the gas-phase protolysis WBr4F + HF → WBr3F2 + HBr by r2SCAN-D4//ωB97X-D3(BJ) (remark: the same calculation in ωB97M-V missed its lab check on activation energies; strong spin-orbit coupling is left out) -> activation enthalpy at 298 K (from separated reactants, doublet path) -7.7 kJ/mol
reaction PtO(Cp)* → PtO* + (Cp)* on Pt(111) by harmonic transition-state theory on RPBE//rev-vdW-DF2 -> log10 of the backward rate constant in s⁻¹ (300 °C, per site at unit coverages) 1.3
gallium nitride, substitutional potassium on the gallium site, charge 0, spin 1, about Cs symmetry, nucleus: N with 4 Ga at 1.93 to 1.96 Å, 2.83 Å from the atom with the most spin, mean of 2 alike by DD-PBE0 on HSE06 geometries -> isotropic ¹⁴N hyperfine coupling a 2.59 MHz, axial ¹⁴N hyperfine coupling b (A∥ = a + 2b) 1.40 MHz, quadrupole coupling eQVzz/h of ¹⁴N -0.16 MHz, net spin on the atom (in its Voronoi cell) 0.049 electrons
cyclo[CCHCHCHCH]* → CHCHCHCHC* on Si-terminated Mo5Si3(110) by RPBE//rev-vdW-DF2 -> activation barrier from the adsorbed reactant 1.17 eV
the reaction Ir(CH2CHCHCH2)(Cp)* → Ir(cyclo[CCHCHCHCH])(CH2CHCHCH2)* + H* on Ir(111) precovered with 1.9 (Cp) per nm², 1.61 nm² cell by r2SCAN+rVV10//rev-vdW-DF2 (remark: the same calculation in rev-vdW-DF2 missed its lab check on clean surfaces' barriers; the layer has a lower arrangement that the search missed; any barrier to entering the layer is left out) -> energy of the transition state relative to the gas-phase reactant -0.87 eV
ordered AlSb0.5As0.5 in P-4m2, substitutional fluorine on the arsenic site, alloy with an ordered atomic arrangement by r2SCAN+rVV10 with HSE06 band edges (remark: such peaks were too low in GaN) -> emission peak if radiative (electron capture at charge +2) 0.44 eV
gas-phase abstraction MoH2(EtCp)2 + CH3 → MoH2(cyclo[C(CHCH3)CHCHCHCH])(EtCp) + CH4 by PBE0-D3(BJ)//ωB97X-D3(BJ) (remark: the same calculation in ωB97M-V missed its lab check on transition metals' reaction enthalpies) -> reaction enthalpy at 298 K -70.5 kJ/mol
the aqueous cleavage of the Zn-S bond of Zn(OH)(H2O)2-SH (a cluster model of ZnS) by HF, 3 further explicit waters, etchant at 1 mol/L, a path on which the metal first binds the new group by ωB97M-V/C-PCM//B3LYP-D4 (remark: this method missed its lab check; the change with temperature is unreliable; the metal has fewer neighbors than in many solids, so may react far more easily than its film; the metal may hold too few waters; ωB97M-V's barriers on metals are below measured ones) -> log10 of the Eyring rate per bond in s⁻¹ (80 °C, 1 mol/L of etchant) 3.0